Relaxed structures from a DFT study of a free-standing 1.95 nm diameter [100] nanowire of Mo (Im-3m); 60 atoms per repeat

They can include metastable forms, forms that only their symmetry keeps from distorting, and reference structures, such as a clean host or a free molecule. Many lattices were held, and may come from another functional.

A wire (60 Mo atoms), relaxed in PBEsol:
60
Lattice="3.1541 0 0 0 30.2 0 0 -15.1 26.154" pbc="T F F"
Mo 0 4.224 5.423
Mo 1.577 10.876 5.423
Mo 1.577 2.273 5.504
Mo 1.577 6.459 5.469
Mo 0 8.641 5.469
Mo 0 12.826 5.504
Mo 0 2.031 7.559
Mo 1.577 4.278 7.601
Mo 0 6.446 7.565
Mo 1.577 8.654 7.565
Mo 0 10.822 7.601
Mo 1.577 13.069 7.559
Mo 1.577 -0.022 7.799
Mo 0 15.122 7.799
Mo 0 -0.104 9.751
Mo 1.577 2.074 9.805
Mo 0 4.264 9.791
Mo 1.577 6.469 9.779
Mo 0 8.631 9.779
Mo 1.577 10.836 9.791
Mo 0 13.026 9.805
Mo 1.577 15.204 9.751
Mo 1.577 -0.058 11.985
Mo 0 2.037 11.973
Mo 1.577 4.252 11.996
Mo 0 6.451 11.978
Mo 1.577 8.649 11.978
Mo 0 10.848 11.996
Mo 1.577 13.063 11.973
Mo 0 15.158 11.985
Mo 0 -0.058 14.169
Mo 1.577 2.037 14.181
Mo 0 4.252 14.158
Mo 1.577 6.451 14.176
Mo 0 8.649 14.176
Mo 1.577 10.848 14.158
Mo 0 13.063 14.181
Mo 1.577 15.158 14.169
Mo 0 2.074 16.349
Mo 1.577 13.026 16.349
Mo 1.577 -0.104 16.403
Mo 1.577 4.264 16.363
Mo 0 6.469 16.375
Mo 1.577 8.631 16.375
Mo 0 10.836 16.363
Mo 0 15.204 16.403
Mo 0 -0.022 18.355
Mo 1.577 15.122 18.355
Mo 1.577 2.031 18.595
Mo 0 4.278 18.553
Mo 1.577 6.446 18.589
Mo 0 8.654 18.589
Mo 1.577 10.822 18.553
Mo 0 13.069 18.595
Mo 0 2.273 20.65
Mo 1.577 12.827 20.649
Mo 1.577 4.224 20.731
Mo 0 6.459 20.685
Mo 1.577 8.641 20.685
Mo 0 10.876 20.731

A wire (60 Mo atoms), relaxed in r2SCAN:
60
Lattice="3.1541 0 0 0 30.2 0 0 -15.1 26.154" pbc="T F F"
Mo 1.577 2.208 5.418
Mo 0 4.186 5.353
Mo 1.577 6.45 5.374
Mo 0 8.65 5.374
Mo 1.577 10.914 5.353
Mo 0 12.892 5.418
Mo 0 1.97 7.497
Mo 1.577 4.248 7.545
Mo 0 6.437 7.5
Mo 1.577 8.663 7.5
Mo 0 10.852 7.544
Mo 1.577 13.13 7.497
Mo 1.577 -0.109 7.734
Mo 0 15.208 7.734
Mo 0 -0.172 9.713
Mo 1.577 6.457 9.746
Mo 0 8.643 9.746
Mo 1.577 15.272 9.713
Mo 1.577 2.017 9.776
Mo 0 4.229 9.756
Mo 1.577 10.871 9.756
Mo 0 13.083 9.776
Mo 1.577 -0.154 11.977
Mo 0 1.973 11.964
Mo 1.577 4.219 11.984
Mo 0 6.441 11.968
Mo 1.577 8.659 11.968
Mo 0 10.881 11.984
Mo 1.577 13.127 11.964
Mo 0 15.254 11.977
Mo 0 -0.154 14.177
Mo 1.577 1.973 14.19
Mo 0 4.219 14.17
Mo 1.577 6.441 14.186
Mo 0 8.659 14.186
Mo 1.577 10.881 14.17
Mo 0 13.127 14.19
Mo 1.577 15.254 14.177
Mo 1.577 -0.172 16.441
Mo 0 2.017 16.378
Mo 1.577 4.229 16.398
Mo 0 6.457 16.408
Mo 1.577 8.643 16.408
Mo 0 10.871 16.398
Mo 1.577 13.083 16.378
Mo 0 15.272 16.441
Mo 0 -0.109 18.42
Mo 1.577 15.209 18.42
Mo 0 4.248 18.609
Mo 1.577 10.851 18.609
Mo 1.577 1.97 18.657
Mo 1.577 6.436 18.654
Mo 0 8.663 18.654
Mo 0 13.13 18.657
Mo 0 2.208 20.736
Mo 1.577 12.892 20.736
Mo 1.577 4.186 20.801
Mo 0 6.45 20.78
Mo 1.577 8.65 20.78
Mo 0 10.914 20.801
